DFT results

| compound | space group | functional | result |
|---|---|---|---|
| C18H13BrN2O | No. 2 | r2SCAN+rVV10 | quadrupole coupling size (Br) 546 MHz; highest NQR line (Br) 273 MHz |
| Na3U2TaN6 | C2/m | r²SCAN | distance to the next valence band of its spin 1.10 eV |